First-principles data

We ran ωB97M-V/SMD//B3LYP-D4 on the first transition state in the aqueous cleavage of the P-O bond of PO(OH)2-OPO(OH)2 (a cluster model of phosphosilicate glass) by H3PO4 (3 further explicit waters, etchant at 1 mol/L, associative path; at this point: P-O forms and H transfer) and found that its Wiberg bond index (WBI) for the P-O bond to the departing group is 0.76, its intrinsic atomic orbital (IAO) charge on the P center is 2.26 e, its IAO atomic charge on the departing O atom is -0.93 e and its WBI(P–O, forming) is 0.34.